Simulation summary

formula	space group	method	result
TcI2Cl2	Immm, No. 71	r2SCAN+rVV10 shifted to the HSE06 gap	n(0) 2.74; electronic dielectric constant 7.49; real part of the complex refractive index at 589 nm 3.57; long-wavelength birefringence 0.431; double refraction for 589 nm light 0.921; photon energy at which the direct absorption coefficient reaches 1 μm⁻¹ 1.94 eV
Al2Co15Y2	R-3m, No. 166	r²SCAN	magnetisation μ_0M 1.12 T; electron spin polarisation at ε_F -46 %